Simulation summary

| compound | case | functional | remark | lower limit of log10 of the uptake rate on Cu(111) over that on SiOCH (150 °C) | lower limit of log10 of the uptake rate on Cu(111) over that on SiOCH (250 °C) | lower limit of log10 of the uptake rate on Cu(111) over that on SiOCH (350 °C) | upper limit of log10 of the uptake rate on Cu(111) over that on SiOCH (150 °C) | upper limit of log10 of the uptake rate on Cu(111) over that on SiOCH (250 °C) | upper limit of log10 of the uptake rate on Cu(111) over that on SiOCH (350 °C) |
|---|---|---|---|---|---|---|---|---|---|
| bare Cu(111) vs. methylated a-SiO2 as a SiOCH model (2.8 nm⁻² Si-CH3, 1.4 nm⁻² OH) | initial uptake of bis(ethylcyclopentadienyl)ruthenium after the inhibitor 2,2,6,6-tetramethyl-3,5-heptanedione (enol) (100 Pa; a full layer wherever it stays), precursor at 10 Pa | transition-state theory on rev-vdW-DF2//r2SCAN+rVV10 (no better than guessing on published processes) | this method missed its lab check on sticking probabilities; first steps on ideal surfaces, not a film's selectivity; one patch of a glass that a learned potential made; the limits are for a further step that takes 1 s or no time; the slab may have a lower form; this approach missed its lab check on selectivity; uptake on Cu(111) may be too high; uptake on SiOCH may be too high | 12.1 | 11.2 | 8.9 | 17.2 | 13.0 | 10.4 |